First-principles data

Y2ScAlO6 (space group P21/c), (010) surface, 11.1 Å film by WC → computed band gap 3.8 eV
Li3RuO4 (space group P2/c), F_O (next to 5 Li and 1 Ru), 1 out of 16 by r2SCANh → computed widest gap near the Fermi level 1.558 eV, computed gap between filled and empty levels 1.558 eV, net spin moment of the cell 1 μB, largest spin moment on one atom 2.044 μB